Calculated properties

K2Zn2BiP (Pmm2) by r2SCAN+rVV10 → heat of formation -0.4 eV per atom
hexagonal LiScH2O (P-6m2) by r²SCAN → heat of formation -1.5 eV per atom
tetragonal LiIn3Bi (I4mm) by r2SCAN+rVV10 → total solar absorptance of a smooth, flat surface 18 %, plasmonic figure of merit −ε′/ε″ at 532 nm 1.59, reflectance R at λ = 532 nm 83 %, T_vis (daylight, 10 nm thick film) 13 %, reflectance difference between polarizations at 532 nm 6 points, ωp,mid/ωp,max (principal values) 1
rhombohedral ordered PtSe0.5S1.5 (R-3m) by r2SCAN+rVV10 → frequency of the lowest-lying optic mode at the zone centre 95 cm-1, highest optical phonon frequency for q → 0 including the nonanalytic term 346 cm-1
CaLuNi (Pmmn) by r2SCAN, from the optical spectrum → intraband plasma frequency 3.18 eV
cubic Th3Pt3Sb4 (I-43d) by r²SCAN → magnetization M 0.0 μ_B/atom
rhombohedral thallium monoselenide (R-3m) by r²SCAN → calculated density 8.41 g/cm^3, energy relative to competing phases 41 meV atom⁻¹, cohesive energy (E_coh) 2.64 eV per atom, electronic DOS g(EF) 0.18 per eV per atom [experiment: TlSe (tetragonal, I4/mcm): density 8.15 g/cm³]
tetragonal RbBa2I4Cl (I4/mcm) by r2SCAN+rVV10 → computed Eg^dir 3.99 eV
Ba3H4I2 (P3m1) by HSE06 → computed Eg^dir 3.18 eV
Rb2CaSnF6 (R-3) by r²SCAN → electronic dielectric constant 2.44, frequency of the lowest-lying optic mode at the zone centre -22 cm-1, highest optical phonon frequency for q → 0 including the nonanalytic term 434 cm-1
KNbS2 (P63/mmc) by HSE06 → computed Eg^dir 1.66 eV, calculated density 4.10 g/cm^3, energy relative to competing phases 3 meV atom⁻¹
CaCd2Sb2 (P-3m1) by r2SCAN+rVV10 → m*_DOS,e 0.37 mₑ, lightest principal electron mass 0.11 mₑ, largest principal value of the conduction-band effective mass tensor 1.10 mₑ, energy separation to the next conduction band at the CBM 1.21 eV, hole DOS mass 0.56 mₑ, lowest hole effective mass in any crystal direction 0.25 mₑ